FeCo<sub>8</sub> intermetallic in I4/mmm, Sn as a dilute alloying solute; r2SCAN; Sn solution enthalpy 0.74 eV; ΔH<sub>sol</sub>(Sn) at saturation 0.74 eV; ΔV<sub>rel</sub>(Sn) 7.8 Å³
sodium thulium molybdenum oxide NaTmMo<sub>2</sub>O<sub>8</sub> in P4/nnc; r2SCAN; bulk modulus K 64 GPa
β-TaON in P21/c; HSE06; theoretical band gap 3.14 eV; vs experimental value: band gap 2.5 eV
niobium oxide Nb<sub>4</sub>O<sub>5</sub> in P4<sub>2</sub>/nmc; BEEF-vdW; theoretical band gap 0.00 eV
SrTa2O6 in Pnma; HSE06; theoretical E<sub>g</sub>^dir 4.82 eV; crystal density 7.63 g/cc; energy relative to the most stable decomposition products -28 meV atom⁻¹; vs experimental value: band gap 4.4 eV (orthorhombic)
Mg<sub>2</sub>PdCd<sub>2</sub> intermetallic in I4/mmm, (211) slab; r2SCAN; E<sub>surf</sub> 0.89 J/m2
Zr4MoC5 in R-3m, interstitial He; r2SCAN; He binding energy (one added atom) -3.98 eV; relaxation volume of one He interstitial 12.1 Å³; ΔM<sub>tot</sub> of the cell on adding one He atom 0.00 Bohr magnetons
Li2TeO4 in P4122; HSE06; net spin moment 0.00 μ_B/atom
cubic pyrochlore scandium pyrogermanate; HSE06; theoretical E<sub>g</sub>^dir 5.74 eV; theoretical electronic band gap E<sub>g</sub> with SOC included 5.63 eV; crystal density 5.23 g/cc; energy relative to the most stable decomposition products 20 meV atom⁻¹
yttrium indium antimonide YIn<sub>15</sub>Sb<sub>16</sub> in Cm, (043) slab; r²SCAN+rVV10; E<sub>surf</sub> 0.50 J/m2
gadolinium vanadium oxide GdV<sub>2</sub>O<sub>4</sub> in Pnma; HSE06; largest atom-resolved magnetic moment 6.85 Bohr magnetons; magnetisation μ<sub>0M</sub> 0.00 T; magnetic energy difference ΔE = E<sub>other</sub> − E<sub>FM</sub> (lowest-energy other order) -51 meV per magnetic atom
half-Heusler MnNiAs; r2SCAN; bulk modulus K 128 GPa
GaPSe<sub>2</sub>S<sub>2</sub> in P2<sub>1</sub>/c; r²SCAN+rVV10; net spin moment 0.00 μ_B/atom
Fe<sub>2</sub>CoAl<sub>8</sub> intermetallic in C2/m; r2SCAN; bulk modulus K 109 GPa
hafnium niobium nitride Hf<sub>4</sub>NbN<sub>5</sub> in I4/m, (310) slab; r2SCAN; WF 2.23 eV
CaGdAl<sub>4</sub> intermetallic in F-43m, (100) slab; r2SCAN; WF 3.15 eV
MgCuAl<sub>3</sub> intermetallic in Pnma; r²SCAN+rVV10; formation enthalpy -0.10 eV/atom
CaMg17Zn18Se18S18 in P3m1, (11-20) surface; r2SCAN; E<sub>surf</sub> 0.50 J/m2
SmAgZnP2 in #10; HSE06; crystal density 6.43 g/cc; energy relative to the most stable decomposition products 16 meV atom⁻¹
Lu<sub>7</sub>Y<sub>8</sub>RuO<sub>16</sub>(O<sub>2</sub>)<sub>8</sub> in Cm; PBE0; formation enthalpy -2.87 eV/atom
ordered In<sub>1.5</sub>Al<sub>0.5</sub>O<sub>3</sub> in R-3; the study of doping limits (r²SCAN, against HSE06's band edges); n-type pinning energy below the CBM -1.39 eV; p-type pinning energy relative to the VBM 0.95 eV; min(n-type doping limit below CBM, p-type doping limit above VBM) -1.39 eV
cobalt gallium germanide Co<sub>4</sub>GaGe<sub>3</sub> in R3; r2SCAN; V/N 12.2 Å³/atom
mercury zinc chromium oxide Hg<sub>8</sub>Zn<sub>7</sub>CrO<sub>16</sub> in R-3m; r²SCANh; V/N 13.2 Å³/atom
alpha-hafnium; r²SCAN with the RPA's correction; mean formation energy of a set of vacancies (RPA-corrected) 2.55 eV
neodymium cadmium antimonide Nd<sub>2</sub>CdSb<sub>4</sub> in P-4m2; r²SCAN+rVV10; bulk modulus K 61 GPa
InPS<sub>4</sub> in I-4; the study of doping limits (r²SCAN, against HSE06's band edges); p-type pinning energy relative to the VBM 0.42 eV
Gd2O3 in Ia-3; r2SCAN (remark: the magnetic order is undecided); largest atom-resolved magnetic moment 6.86 Bohr magnetons; magnetisation μ<sub>0M</sub> 0.00 T; magnetic energy difference ΔE = E<sub>other</sub> − E<sub>FM</sub> (lowest-energy other order) -5 meV per magnetic atom
strontium lanthanum selenide Sr<sub>4</sub>LaSe<sub>5</sub> in I4/mmm; r2SCAN; net spin moment 0.00 μ_B/atom
copper gallium tin sulfide CuGaSnS<sub>4</sub> in P4<sub>1</sub>22; r²SCAN+rVV10; bulk modulus K 89 GPa
Cs3IO5 in P4/nmm; r2SCAN; net spin moment 0.00 μ_B/atom
strontium copper arsenide SrCu<sub>2</sub>As<sub>2</sub> in I4/mmm; r²SCANh; net spin moment 0.00 μ_B/atom
cesium gallium fluoride Cs<sub>2</sub>GaF<sub>5</sub> in P4/mmm; r²SCAN+rVV10; bulk modulus K 28 GPa